First-principles data

gaseous LaCl (name: lanthanum monochloride) was studied in ωB97M-V//ωB97X-D3(BJ) (remark: a ground state's spin is unsure; spin-contaminated; not a one-electron transition, so may not be a spectrum's first strong band), where its La 6s share of the orbital emptied by vertical ionization equals 73 %, its La 5d share of the orbital emptied by vertical ionization equals 21 %, its share of the orbital emptied by vertical ionization that lies outside the free atoms' occupied shells equals 5 % and its root-mean-square radius of the orbital emptied by vertical ionization equals 2.3 Å. Within r2SCAN+rVV10, t-HfO2 (P42/nmc) (epitaxially strained to the (111) plane of the polar phase at 0% biaxial strain, in its own lowest-energy orientation) (remark: not checked against measurements) is found to have a shortest edge of the pseudocubic cell of 5.043 Å, a middle edge of the pseudocubic cell of 5.045 Å and a longest edge of the pseudocubic cell of 5.184 Å. Within GGA-PBEsol, the band of the rock of SiH3 bonded to Si (2 modes per cell) at the reacting site after the step Si2H6(g) → Si2H5* + H* (at two bonded surface atoms (bare Ge and bare Ge)) on otherwise hydrogen-terminated Si(110) surface (1.3 nm² surface cell) (remark: the product may have lower forms) is found to have a harmonic wavenumber (intensity-weighted mean) of 476 cm-1. Within ωB97M-V//PBE0-D3(BJ), the gas-phase reaction Hf(nBu)Cl3 → HfHCl3 + C4H8 (C4H8: 1-butene) (remark: not checked against measurements; the saddle lies below the separated products) is found to have an activation enthalpy at 298 K (one step) of 110.6 kJ/mol, a Gibbs energy of activation at 298 K and 1 bar (one step) of 116 kJ/mol, a Gibbs energy of activation at 500 K and 1 bar (one step) of 118 kJ/mol and a Gibbs energy of activation at 700 K and 1 bar (one step) of 120 kJ/mol. the reaction MoI* → Mo* + I* on Mo(321) was studied in r2SCAN+rVV10//rev-vdW-DF2 (remark: the same calculation in rev-vdW-DF2 missed its lab check), where its activation barrier from the adsorbed reactant equals 0.23 eV. Within RPBE//r2SCAN+rVV10, the reaction O-WCl4* + AlMe3 → O-WMeCl3* + AlMe2Cl (ligand swap with a co-reactant; following O-H* + WCl5 → O-WCl4* + HCl; the grafted W is bonded to one O and one OH of the surface) on SiO2(101) surface (α-cristobalite) bearing 4.9 OH/nm² as single silanols (1.63 nm² supercell) (remark: not checked against measurements) is found to have an activation barrier (from the adsorbed state) of 0.00 eV, a transition-state energy (relative to the separated reactants) of -0.37 eV, a reverse barrier (from the adsorbed products) of 0.54 eV and an overall barrier (largest rise from any state to a later one, desorption included) of 0.00 eV. Within r²SCAN, an O atom (bonded to 2 Ga and 1 Zn; 3.70 Å from the defect) at interstitial H (charge -1; as a hydroxyl; nearest metals Ga at 2.5 Å, In at 2.6 Å, Zn at 2.8 Å, In at 3.0 Å and In at 3.1 Å) in low-density a-InGaZnO4 (ρ = 5.24 g/cm³) (remark: such values missed their lab check; a learned potential made the glass; metals trap two of the electrons, and in HSE06 such forms are almost never as stable as charge +1) is found to have a quadrupole coupling C_Q of ¹⁷O of 5.08 MHz and a field-gradient asymmetry η of 0.65. Within detailed balance with unit sticking on RPBE//rev-vdW-DF2, adsorbed Al(CH3CH(CH2)CH3)I2 on γ-TiAl(110) with Al termination (remark: the same calculation in rev-vdW-DF2 missed its lab check on binding energies; some starts fell apart, so it may be short-lived) is found to have a log10 of the desorption rate constant in s⁻¹ (200 °C) of 9.9, a log10 of the desorption rate constant in s⁻¹ (300 °C) of 11.3 and a log10 of the desorption rate constant in s⁻¹ (400 °C) of 12.3. the reaction RuCp2(g) + 15 H2(g) → Ru(s) + 10 CH4(g) was studied in rev-vdW-DF2 (remark: this method missed its lab check, putting depositions too far uphill), where its electronic reaction energy equals -11.97 eV, its reaction free energy with each gas at 1 bar (200 °C) equals -6.85 eV, its reaction free energy with each gas at 1 bar (300 °C) equals -6.26 eV and its reaction free energy with each gas at 1 bar (400 °C) equals -5.62 eV. The band of the twist of CH2 bonded to C and N (mixed with the wag of CH2 bonded to C and N; the higher in wavenumber of 2 such; 3 modes per cell) at the reacting site after the step Hf(NEtMe)4 → Hf(NEtMe)3* + NEtMe* on bare β-Si3N4(0001) (1.5 nm² cell) was studied in rev-vdW-DF2 (remark: such values missed their lab check in r2SCAN+rVV10; the product may have lower forms), where its harmonic wavenumber (intensity-weighted mean) equals 1293 cm-1. Within r2SCAN + dilute-defect thermodynamics, an Al self-interstitial (Al_i) in trigonal Cu2Al3 (P-3m1) (remark: not checked against measurements) is found to have an effective formation energy at low temperature (stoichiometric crystal) of 1.42 eV. Interstitial Zn diffusion in c-BN (path: the lowest for long-range travel, charge +2) was studied in GGA-PBEsol (remark: not checked against measurements), where its migration barrier equals 1.47 eV.